Computed values

| compound | symmetry | case | theory | remark | ω_max(Γ) [1/cm] |
|---|---|---|---|---|---|
| fluorite-type CoSi2 | Fm-3m | at 12 GPa | GGA-PBEsol | without LO-TO splitting | 381 |